Computed values

reaction (CH3)2NNH2* → N(CH3)2* + NH2* on Ru(0001) precovered with 1.3 dmbd per nm², 1.59 nm² cell, dmbd: 2,3-dimethylbutadiene
functional: r²SCAN+rVV10//rev-vdW-DF2
remark: the same calculation in rev-vdW-DF2 missed its lab check on clean surfaces' barriers; the clean surface's cell may differ in width
change in transition-state energy from the clean surface, with both energies relative to the gas: 0.35 eV

the reaction (CH3)2NNH2* → N(CH3)2* + NH2* on Rh(111) precovered with 1.3 hfac per nm², 1.57 nm² cell, hfac: hexafluoroacetylacetonate
functional: RPBE//rev-vdW-DF2
remark: the clean surface's cell may differ in width
change in transition-state energy from the clean surface, with both energies relative to the gas: -0.21 eV

CH₃CH(CH₃)OH(ads) → CH₃CH(CH₂)OH(ads) + H(ads) on Ir(111) with 1.9 nm⁻² of preadsorbed hexafluoroacetylacetonate, 1.61 nm² cell, hfac: hexafluoroacetylacetonate
functional: optB88-vdW//rev-vdW-DF2
remark: the same calculation in rev-vdW-DF2 missed its lab check on clean surfaces' barriers; the clean surface's cell may differ in width
change in transition-state energy from the clean surface, with both energies relative to the gas: -0.26 eV

CH₃OH* decomposition to CH₃O* and H* on the (110) face of molybdenum carrying 2.3 acetylacetonate groups per square nanometer, 1.75 nm² cell, acac: acetylacetonate
functional: optB88-vdW//rev-vdW-DF2
remark: the same calculation in rev-vdW-DF2 missed its lab check on clean surfaces' barriers; the layer has a lower arrangement that the search missed; the barrier may be too high, as the path starts above the reactants' lowest state; the clean surface's cell may differ in width
change in transition-state energy from the clean surface, with both energies relative to the gas: 0.40 eV

the reaction SiCl4* → SiCl3* + Cl* on Si-terminated C54-TiSi2(111) precovered with 3.3 (Cp) per nm², 1.82 nm² cell
functional: optB88-vdW//rev-vdW-DF2
remark: the same calculation in rev-vdW-DF2 missed its lab check on clean surfaces' barriers; the clean surface's cell may differ in width
change in transition-state energy from the clean surface, with both energies relative to the gas: 0.33 eV